We ran PBEsol on Mg4SeTe3 in I-42m (+0.8% biaxial strain in the (001) plane) and found that its static dielectric constant is 7.9. When NiSi2 in No. 123 is calculated with OFR2, the formation energy is -0.16 eV per atom. Measurements on NiSi2 (CaF2 type, Fm-3m) find a formation enthalpy of -20.7 kcal/mol. When LaYAgZn in No. 216 is calculated with PET-OMat-S (machine-learned potential), the longitudinal speed of sound in a polycrystal is 3.581 km/s, the transverse speed of sound in a polycrystal is 1.813 km/s and the elastic Debye temperature is 205.1 K. We ran LDA on MgCuNi2C in No. 123 and found that its formation energy is -0.07 eV per atom. When ordered ZrTe0.25S0.75 in No. 25 is calculated with PBEsol, the transverse speed of sound in a polycrystal is 3.465 km/s and the elastic Debye temperature is 431.9 K. When Ti3V2WRh3Ga3 in Imm2 is calculated with r2SCAN, the theoretical band gap is 0.00 eV. We ran r2SCAN+SOC on ordered RuCuZn1.5Cd0.5 in No. 69 and found that its density of states within about 0.2 eV of the Fermi level is 0.381 states/eV per atom. We ran PBEsol on RbMg4PAs2 in No. 123 and found that its lowest optical phonon at the zone centre (negative if imaginary) is 42.84 cm⁻¹. We ran r2SCAN on ZrInSeS in No. 160 (remark: without LO-TO splitting) and found that its highest zone-center phonon is 309 cm⁻¹. We ran PBEsol on Mg3BeSe4 in P-43m and found that its static dielectric constant is 7.8. We ran evGW0@r2SCAN on Y2Ga2AlN5 in No. 166 and found that its theoretical smallest direct gap is 2.330 eV. We ran r2SCAN on Ru3Al5 in No. 10 and found that its density is 5.923 g/cm³, its mean distance to the nearest neighbour is 2.505 Å, its lattice constant a is 6.585 Å, its lattice constant b is 2.900 Å, its lattice constant c is 6.654 Å and its β of the conventional cell is 104.8 °. When AlB2N2P in No. 119 (under uniaxial strain of +3% in the [110] direction) is calculated with mBJ, the theoretical band gap is 2.13 eV. When ordered Sc0.875Al0.125N in No. 123 is calculated with r2SCAN, the formation energy is -2.05 eV per atom. We ran PBEsol on PbSiS4 in I-4 and found that its formation energy is -0.34 eV per atom. We ran WC on InGa2Zn in No. 123 (in the InGa2Sn lattice) (remark: doubtful) and found that its mean Fermi velocity is 10.41 10⁵ m/s.